the aqueous cleavage of the Si-O bond of SiH2(GeH3)-OH (a cluster model of SiGe) by H3PO4, 3 further explicit waters, etchant at 1 mol/L, direct path with no adduct | ωB97M-V/SMD//B3LYP-D4 (remark: this method missed its lab check; the change with temperature is unreliable) | maximum Gibbs energy rise from the reactants or any minimum to a later transition state at 80 °C 77.9 kJ mol⁻¹ | lg(k/s⁻¹) per bond from Eyring theory at 80 °C and c(etchant) = 1 mol/L 1.3 | maximum Gibbs energy rise from the reactants or any minimum to a later transition state at 160 °C 93.2 kJ mol⁻¹ | lg(k/s⁻¹) per bond from Eyring theory at 160 °C and c(etchant) = 1 mol/L 1.7